First-principles data

TiIr2In (space group I4/mmm), Hf substituting for Ti, 12.5% Hf by DFT (r2SCAN) → density of states within about 0.4 eV of the Fermi level 0.274 states/eV per atom
orthorhombic SnSiO4 (space group Pmmm) by DFT (PBEsol) → mean electron effective mass 0.26 m_e
V7Sn (space group I4/mmm), (100) surface, 10.6 Å film by DFT (r2SCAN) → work function 4.6 eV
SiS, neutral V_{Si} in a sheet, 48-atom supercell by DFT (r2SCAN) → height between the outermost atoms 4.264 Å, mean outward shift of the defect site's first shell of neighbours -0.635 Å, largest shift of a host atom 0.975 Å
Ti2MoCu (space group P4/mmm), (110) surface, 6.7 Å film by DFT (PBEsol) → density of states within about 0.2 eV of the Fermi level 0.989 states/eV per atom
trigonal TaPtSSe3 (space group P3m1), Sb_{Se} (site 3 of 3), 1/12 substitution by rVV10 → substitution energy 0.7 eV
orthorhombic Sr3CaPd4P4 (space group Pmm2) by DFT (r2SCAN) → density 5.481 g/cm³, mean distance to the nearest neighbour 2.653 Å, lattice constant a 4.387 Å, lattice constant b 8.245 Å, lattice constant c 7.141 Å, mean distance from Ca to its 10 nearest neighbours 3.215 Å
orthorhombic BaMg5Ga2 (space group Immm), (100) face, film thickness 11.2 Å by optB88-vdW → calculated band gap 0.0 eV